First-principles data

| Formula | Symmetry | System | Theory | Remark | Result |
|---|---|---|---|---|---|
| Sc | P63/mmc | inclusion of four cubically stacked layers on (0001), both faces together | RPBE on r2SCAN geometries | not checked against measurements | fault energy per unit area 343 mJ/m² |
| SiF$_4$ adsorbed on the Mo(321) surface | - | - | optB88-vdW//rev-vdW-DF2 | the same calculation in rev-vdW-DF2 missed its lab check on binding energies | harmonic ΔG$_{ads}$ at 200 °C, 10 Pa 0.72 eV; harmonic ΔG$_{ads}$ at 300 °C, 10 Pa 0.92 eV; harmonic ΔG$_{ads}$ at 400 °C, 10 Pa 1.13 eV |